DFT results

r2SCAN predicts that a V_Hf^0 center in Heusler GaHfPd2 has a vacancy-induced change in total magnetic moment of 0.00 Bohr magnetons.

r2SCAN predicts that Ca5Sb2Te2 [C2/m, no. 12] has a shear modulus of elasticity of 16 GPa and a Young's modulus of 41 GPa.